| Crystal | Space group | System | Functional | Result |
|---|---|---|---|---|
| TmNiSb | F-43m | - | r2SCAN | ΔHf -1.02 eV/atom |
| Cs₂Hg₅Br₂Cl₁₀ | C2/m, No. 12 | - | r2SCAN | density 4.92 g/cm^3; energy relative to competing phases 8 meV atom⁻¹; cohesive energy of the solid 2.11 eV/atom |
| CoTeSe | Pmn2₁, No. 31 | transition: Curie | PBE force theorem, Monte Carlo | TC (magnetic force theorem) 184 K |
| ZrBeSi | P6̄m2, No. 187 | - | PBE | V/N 14.6 A^3/atom |
| Ca₂O(OH)₂ | P3̄m1, No. 164 | - | r²SCAN+rVV10 | shear modulus G 17 GPa; Young modulus 45 GPa |
| Si2SbH7 | Pmn21 | - | r²SCAN+D4 | computed minimum direct band gap 4.24 eV |
| ScSeI | P4/nmm | - | r²SCAN+rVV10 | density 4.73 g/cm^3; cohesive energy of the solid 4.37 eV/atom; Fermi-level density of states 0.207 per eV per atom |
| Sc₂OsCu(331) slab | Fm3̄m, No. 225 | - | r2SCAN | surface energy per unit area 1.80 J/m2 |